Computed values

Formula & Space group & Case & Method & Result \\
\hline
Sr$_{2}$Ga$_{3}$Ge & Fmmm & - & r2SCAN & V/N 25.2 Å^3/atom \\
ZrTi3N4 & Pm-3m & neutral N vacancy, N-rich & r2SCAN & formation energy 2.80 eV \\
SrIBr & P-3m1 & - & r2SCAN & net magnetization 0.00 μ_B/atom \\
Hf$_{6}$AgHg & Pm-3 & - & r²SCAN+rVV10 & net magnetization 0.00 μ_B/atom \\
AcSnGe & Imma & - & r2SCAN & crystallographic density D$_{x}$ 7.81 g/cm3; decomposition energy (negative if stable) 35 meV atom⁻¹; cohesive energy 4.20 eV per atom; total density of states (TDOS) at E$_{F}$ 0.37 per eV per atom \\
Ni6CuGe & Fm-3m & - & r2SCAN & net magnetization 0.31 μ_B/atom \\
Ti$_{6}$AlC$_{4}$ & Cmcm & - & r2SCAN & net magnetization 0.00 μ_B/atom \\
monoclinic CaYGe2 & C2/m & - & r2SCAN & crystallographic density D$_{x}$ 4.78 g/cm3; cohesive energy 4.31 eV per atom; total density of states (TDOS) at E$_{F}$ 0.399 per eV per atom \\